Calculated properties

| Formula | Symmetry | Functional | Result |
|---|---|---|---|
| orthorhombic ordered CeGa0.5Al2.5 | Amm2 | r²SCAN | resistivity times mean free path along worst axis 42.4 ×10⁻¹⁶ Ω m² |
| Sm2Fe17N3 | R-3m | r²SCAN | resistivity times mean free path along worst axis 35.1 ×10⁻¹⁶ Ω m²; spin polarisation of current 33 % |
| tetragonal Cu3Pt4Mn | I4/mmm | r²SCAN | resistivity times mean free path along worst axis 16.2 ×10⁻¹⁶ Ω m² |
| trigonal Al8ZrSc3 | P3m1 | r²SCAN | resistivity times mean free path along worst axis 31.0 ×10⁻¹⁶ Ω m² |
| orthorhombic BiTl2Cs | Pmmn | r2SCAN+rVV10 | resistivity times mean free path along worst axis 526 ×10⁻¹⁶ Ω m² |
| orthorhombic Ni2GeP | Pbcm | r²SCAN | resistivity times mean free path along worst axis 12.7 ×10⁻¹⁶ Ω m² |
| LiCa2Rh2 | Immm | r²SCAN | resistivity times mean free path along worst axis 63.0 ×10⁻¹⁶ Ω m² |
| orthorhombic AlAuNbTi | Pmmm | r²SCAN | resistivity times mean free path along worst axis 19.3 ×10⁻¹⁶ Ω m² |